RPBE + transition-state theory with r2SCAN vibrations predicts that palladium silicide (P-62m) (0.2 at.% excess Si) (remark: the same calculation in r2SCAN missed its lab check on diffusion in compounds; a lower path may exist; the crystal distorts easily, so it may depend on the cell) has an in-plane (basal) diffusion activation energy Q at 300 °C for net transport of entire formula units (not tracer diffusion) of 2.12 eV.

RPBE//rev-vdW-DF2 predicts that the formation of NH2* and adsorbed atomic carbon from CNH2* on rhodium (111) precovered with C at an areal density of 4.0 at./nm² (1.01 nm² cell) (remark: not checked against measurements) has a surface reaction energy ΔE, each adsorbate in its own cell of 1.11 eV.

r2SCAN predicts that an O atom (bonded to 3 Ga; 3.28 Å from the defect) at interstitial H (charge -1; as a hydroxyl; nearest metals Ga at 2.4 Å, Ga at 2.6 Å, Ga at 2.7 Å, Ga at 2.8 Å and Ga at 2.9 Å) in amorphous Ga2O3 (remark: such values missed their lab check; a learned potential made the glass; metals trap two of the electrons, and in HSE06 such forms are almost never as stable as charge +1; includes a lasting rearrangement of the glass) has a ¹⁷O quadrupolar coupling constant C_Q of 4.38 MHz and an EFG asymmetry parameter η of 0.55.

HSE06 ΔSCF on r2SCAN geometries gives a Zn atom (neighbours O at 1.89, 1.95, 1.97 and 2.03 Å; nearest metal Ga at 2.88 Å; 3.46 Å from the defect) at an O vacancy (charge +2; the missing O was bonded to 2 Ga and 1 Zn; nearest metals Ga at 2.2 Å, Zn at 2.3 Å, Ga at 2.6 Å, Zn at 3.0 Å and Ga at 3.3 Å) in low-density amorphous InGaZnO4 (5.24 g/cm³) (remark: not checked against measurements; a learned potential made the glass; the structure isn't a minimum in HSE06; includes a lasting rearrangement of the glass; without the cell's charged background, about 0.2 eV higher per unit of positive charge) a Zn 2p core-level binding energy shift relative to the Zn average in the defect-free film of -0.33 eV.

r2SCAN+rVV10 gives the WN/o-Hf0.5Zr0.5O2/WN stack in short circuit ((111)-oriented Pca2_1 film, W-terminated (0001) electrodes) (6 cation planes thick, ordered alloy, NiAs-type WN strained to fit the film, abrupt single-domain model, polarization counted from cubic fluorite) (remark: not checked against measurements) a lower principal epitaxial strain of the electrode on the film (tensile positive) of -4.6 % and a maximum principal strain of the electrode matched to the film (tensile positive) of -2.0 %.

DD-RSH-CAM gives an indium dopant on a tantalum site (In(Ta)) in ferroelectric lithium tantalate (R3c) a nearest-neighbor In-O distance (charge state -2) of 2.08 Å and an In displacement from the ideal lattice site, charge state -2 of 0.02 Å.

rev-vdW-DF2//r2SCAN+rVV10 predicts that the reaction H* + H* → H2(g) (recombinative desorption) at two top atoms that surface each other across a trough (Ge-H and Sn-H) on Ge(110) surface with H termination (1.36 nm² cell) (remark: r2SCAN+rVV10 missed its lab check on barriers) has an energy barrier of 0.93 eV, a reverse barrier from the adsorbed products of 0.11 eV and an overall activation energy, largest rise from any state to a later one, with desorption included of 0.93 eV.

r2SCAN+rVV10 gives atomic Cl adsorbed on bare Ni(100) (coverage 1.04 per nm²) a shortest Cl-Ni bond length between adsorbate and surface of 2.37 Å.

LC-ωPBE-D3(BJ)/SMD//B3LYP-D4 with no outer waters and a literature proton hydration energy gives the formation of neutral [Pb(OH)2(H2O)2] plus H2O and H⁺ from the [Pb(OH)(H2O)4]⁺ cation in water (remark: the same calculation in ωB97M-V/SMD missed its lab check; the method's mean absolute error on like measurements is 4.1 log units) a pK_a at 25 °C of 9.5.

transition-state theory on optB88-vdW//r2SCAN+rVV10 gives the reaction Mo(cht)(CO)3 → Mo(cht)(CO)2* + CO* (Mo(cht)(CO)3 = tricarbonyl(cycloheptatriene)molybdenum) at a full inhibitor layer of 3-hexyne (bound by hexyne → C6H9* + ½ H2; 3.4 per nm²), less one molecule per cell, on bare W(110) (1.48 nm² cell, gas at 10 Pa) (remark: not checked against measurements; a spectator ligand has slipped on or left its metal; from a constrained structure, not a true saddle; the rate leaves out the wait in a deeper state, so may be far too fast; the top may be a constrained point on the way into the layer; with estimated vibrations) a lg(k_rev/s⁻¹), T = 250 °C of -6.6.

RPBE at r2SCAN's lattice gives C on Al's site next to Mg on Al's site in alpha-Al2O3 (R-3c) (charge 0, C1 symmetry, local vibrational mode: the highest of 3, mainly a stretch of O-C) (remark: its lab check passed, but had no case like this) a harmonic vibrational frequency of 1452 1/cm.

HSE06 (relaxed in HSE06) predicts that interstitial oxygen in amorphous indium gallium zinc oxide (In:Ga:Zn = 1:3:6) (at a site where it rests at charge 0 as a peroxide ion, with O bonded to Zn at 1.92 Å, Zn at 1.95 Å, Zn at 2.24 Å, and O bonded to Zn at 1.98 Å, Zn at 2.10 Å) (remark: a learned potential made the glass; not checked against measurements, and a related check on crystals missed; one site in one model; includes a lasting rearrangement of the glass) has a (0/−) level's depth below the conduction band minimum of 0.67 eV, a (−/2−) level's depth below the conduction band minimum of 1.56 eV, a (0/2−) level relative to the valence band maximum of 1.79 eV, a (0/−) level relative to the valence band maximum of 2.24 eV and a (−/2−) level relative to the valence band maximum of 1.34 eV.